First-principles data

According to r2SCAN+rVV10, LaBi3Se6 [P21/m] has a formation energy of -0.92 eV per atom. At the DFT-PBEsol level, Mo5C2 [C2/c] shows a formation energy of -0.12 eV per atom.